W/Cu(110) (single adatom, 3% biaxial compression) by r2SCAN+rVV10 (remark: not checked against measurements; the adatom is metastable, as it's lower once it enters or rearranges the surface; the adatom is partly embedded, or the surface buckles under it) → hopping diffusion barrier in the easiest direction 0.439 eV, hopping diffusion barrier in the second easiest direction 2.156 eV, barrier for exchange with a surface atom 0.142 eV
Ir adatom on monolayer MoS₂, biaxial tensile strain ε = 1.5%, single-adatom limit by r2SCAN+rVV10 (remark: this method missed its lab check on barriers) → hopping diffusion barrier in the easiest direction 0.987 eV